Simulation summary

Q: What does r2SCAN give for Ti3Ni2Zn3 (P-62m)?
A: The field gradient Vzz (Ti) is 3.28 ×10²¹ V/m², the field gradient's asymmetry (Ti) is 0.51, the quadrupole coupling size (Ti) is 19.6 MHz, the highest NQR line (Ti) is 4.09 MHz, the field gradient Vzz (Ni) is 3.79 ×10²¹ V/m² and the field gradient's asymmetry (Ni) is 0.00.

Task: estimate the r2SCAN result for CaMg2WN4 (No. 31).
Answer: field gradient Vzz (Ca) -2.47 ×10²¹ V/m², field gradient's asymmetry (Ca) 0.11, quadrupole coupling size (Ca) 2.44 MHz, highest NQR line (Ca) 0.522 MHz, field gradient Vzz (Mg) 0.62 ×10²¹ V/m² and field gradient's asymmetry (Mg) 0.19

Task: estimate the r2SCAN result for Pa2AsN2 (No. 164).
Answer: field gradient Vzz (As) 1.54 ×10²¹ V/m², field gradient's asymmetry (As) 0.00, quadrupole coupling size (As) 11.5 MHz, highest NQR line (As) 5.77 MHz, field gradient Vzz (N) -0.54 ×10²¹ V/m² and field gradient's asymmetry (N) 0.00

Task: estimate the r2SCAN result for PdAg2Au4 (No. 65).
Answer: field gradient Vzz (Ag) -1.88 ×10²¹ V/m² and field gradient's asymmetry (Ag) 0.85

Task: estimate the r2SCAN+rVV10 result for Li2SrCaI6 (R3).
Answer: field gradient Vzz (Sr) 0.93 ×10²¹ V/m², field gradient's asymmetry (Sr) 0.00, quadrupole coupling size (Sr) 6.83 MHz, highest NQR line (Sr) 1.14 MHz, field gradient Vzz (Ca) 0.25 ×10²¹ V/m² and field gradient's asymmetry (Ca) 0.00

Task: estimate the r2SCAN result for MgCdTi2O6 (R3).
Answer: field gradient Vzz (Mg) -0.03 ×10²¹ V/m², field gradient's asymmetry (Mg) 0.00, quadrupole coupling size (Mg) 0.147 MHz, highest NQR line (Mg) 0.044 MHz, field gradient Vzz (Cd) 5.77 ×10²¹ V/m² and field gradient's asymmetry (Cd) 0.00

Q: What does r2SCAN give for Cr2Ni6Rh (No. 69)?
A: The field gradient Vzz (Cr) is -0.58 ×10²¹ V/m², the field gradient's asymmetry (Cr) is 0.59, the quadrupole coupling size (Cr) is 2.11 MHz, the highest NQR line (Cr) is 1.11 MHz, the field gradient Vzz (Rh) is -6.42 ×10²¹ V/m² and the field gradient's asymmetry (Rh) is 0.53.

Q: What does r2SCAN+rVV10 give for Pb3O2Br2 (Pnma)?
A: The field gradient Vzz (O) is 2.27 ×10²¹ V/m², the field gradient's asymmetry (O) is 0.78, the quadrupole coupling size (O) is 1.41 MHz and the highest NQR line (O) is 0.386 MHz.

Task: estimate the r2SCAN+rVV10 result for Fr2B2S5 (Cmcm).
Answer: field gradient Vzz (Fr) -12.2 ×10²¹ V/m², field gradient's asymmetry (Fr) 0.53, field gradient Vzz (B) 2.12 ×10²¹ V/m², field gradient's asymmetry (B) 0.68, quadrupole coupling size (B) 2.09 MHz and highest NQR line (B) 1.12 MHz

Q: What does r2SCAN+U give for orthorhombic potassium trifluoromanganate (No. 62)?
A: The field gradient Vzz (K) is 0.82 ×10²¹ V/m², the field gradient's asymmetry (K) is 0.88, the quadrupole coupling size (K) is 1.19 MHz, the highest NQR line (K) is 0.668 MHz, the field gradient Vzz (Mn) is -0.137 ×10²¹ V/m² and the field gradient's asymmetry (Mn) is 0.91.

Q: What does r2SCAN give for SrLa2Mn6Ge6 (No. 139)?
A: The field gradient Vzz (Sr) is -0.60 ×10²¹ V/m², the field gradient's asymmetry (Sr) is 0.00, the quadrupole coupling size (Sr) is 4.39 MHz, the highest NQR line (Sr) is 0.732 MHz, the field gradient Vzz (La) is 0.46 ×10²¹ V/m² and the field gradient's asymmetry (La) is 0.00.

Q: What does r2SCAN+rVV10 give for Cs2PoSe (No. 62)?
A: The field gradient Vzz (Se) is -23.9 ×10²¹ V/m² and the field gradient's asymmetry (Se) is 0.65.

Q: What does r2SCAN give for KFe2S3 (No. 63)?
A: The field gradient Vzz (K) is 0.41 ×10²¹ V/m², the field gradient's asymmetry (K) is 0.34, the quadrupole coupling size (K) is 0.592 MHz, the highest NQR line (K) is 0.302 MHz, the field gradient Vzz (Fe) is 3.01 ×10²¹ V/m² and the field gradient's asymmetry (Fe) is 0.38.

Q: What does r2SCAN give for CrMnRu4 (No. 38)?
A: The field gradient Vzz (Cr) is 0.87 ×10²¹ V/m², the field gradient's asymmetry (Cr) is 0.63, the quadrupole coupling size (Cr) is 3.15 MHz, the highest NQR line (Cr) is 1.68 MHz, the field gradient Vzz (Mn) is -2.00 ×10²¹ V/m² and the field gradient's asymmetry (Mn) is 0.37.

Task: estimate the r2SCAN result for Li2Pt(OH)6 (P21/c).
Answer: field gradient Vzz (Li) 0.137 ×10²¹ V/m², field gradient's asymmetry (Li) 0.49, quadrupole coupling size (Li) 0.133 MHz and highest NQR line (Li) 0.069 MHz

Q: What does r2SCAN+rVV10 give for Rb3La3HfS8 (No. 166)?
A: The field gradient Vzz (Rb) is -5.73 ×10²¹ V/m², the field gradient's asymmetry (Rb) is 0.05, the quadrupole coupling size (Rb) is 18.5 MHz, the highest NQR line (Rb) is 9.25 MHz, the field gradient Vzz (La) is 9.56 ×10²¹ V/m² and the field gradient's asymmetry (La) is 0.18.